First-principles data

At the r²SCAN level, Al on C's site next to Mg on C's site in C (Fd-3m) (in its lowest form at each charge) shows a lowest principal value of the elastic dipole (positive if it expands the crystal) (charge 0) of 18.8 eV, a middle principal value of the elastic dipole (positive if it expands the crystal) (charge 0) of 57.1 eV and a highest principal value of the elastic dipole (positive if it expands the crystal) (charge 0) of 64.8 eV.

At the RPBE on rescaled r²SCAN geometries level, a free-standing [100] nanowire (d = 0.6 nm) of ScAl (Pm-3m) (5 atoms per repeat, as Al3Sc2) (remark: this method missed its lab check on elements' work functions) shows a work function of 3.55 eV.